formula & space group & functional & remark & result \\
\hline
Pt$_{6}$InSb & P4/mmm, No. 123 & r2SCAN meta-GGA & - & mass per unit volume 17.86 g/cc; ⟨d$_{NN}$⟩ 2.848 angstrom; unit cell dimension a 4.027 angstrom; c lattice constant 8.069 angstrom; Pt-site bond length averaged over the 12 nearest neighbours 2.849 angstrom \\
MgSc$_{2}$SiO$_{6}$ & R$\bar{3}$, No. 148 & r2SCAN meta-GGA & - & mass per unit volume 4.022 g/cc; ⟨d$_{NN}$⟩ 1.871 angstrom; unit cell dimension a 5.192 angstrom; c lattice constant 12.64 angstrom; Sc-site bond length averaged over the 3 nearest neighbours 2.061 angstrom \\
InAl$_{3}$Sb$_{4}$ & Fmmm, No. 69 & DFT (PBEsol) & - & mass per unit volume 5.837 g/cc; ⟨d$_{NN}$⟩ 2.852 angstrom; unit cell dimension a 8.014 angstrom; unit cell dimension b 8.374 angstrom; c lattice constant 11.58 angstrom; Sb-site bond length averaged over the 6 nearest neighbours 2.897 angstrom \\
V$_{4}$N & Pm$\bar{3}$m, No. 221 & DFT (PBEsol) & - & mass per unit volume 6.158 g/cc; ⟨d$_{NN}$⟩ 2.104 angstrom; unit cell dimension a 3.887 angstrom; mean first-shell distance ⟨R⟩ for the V site 2.480 angstrom \\
Fe$_{4}$Se$_{5}$ & Cmcm, No. 63 & DFT (PBEsol) & not the ground state & mass per unit volume 7.372 g/cc; ⟨d$_{NN}$⟩ 2.368 angstrom; unit cell dimension a 3.181 angstrom; unit cell dimension b 11.66 angstrom; c lattice constant 15.02 angstrom; mean first-shell distance ⟨R⟩ for the Se site 2.419 angstrom \\
Pt$_{5}$CuSi & P4/mmm, No. 123 & r2SCAN meta-GGA & - & mass per unit volume 16.91 g/cc; ⟨d$_{NN}$⟩ 2.527 angstrom; unit cell dimension a 3.877 angstrom; c lattice constant 6.971 angstrom; Cu-site bond length averaged over the 12 nearest neighbours 2.772 angstrom \\
LaEuAg$_{2}$Cu$_{2}$Ge$_{4}$ & C222, No. 21 & DFT (PBEsol) & - & mass per unit volume 8.169 g/cc; ⟨d$_{NN}$⟩ 2.644 angstrom; unit cell dimension a 5.973 angstrom; unit cell dimension b 10.49 angstrom; c lattice constant 5.995 angstrom; La-site bond length averaged over the 16 nearest neighbours 3.304 angstrom \\
Co3Ru7 & C2/m & DFT (PBEsol) & - & mass per unit volume 11.85 g/cc; ⟨d$_{NN}$⟩ 2.570 angstrom; unit cell dimension a 13.26 angstrom; unit cell dimension b 3.669 angstrom; c lattice constant 5.200 angstrom; lattice angle β of the conventional cell 101.3 degrees \\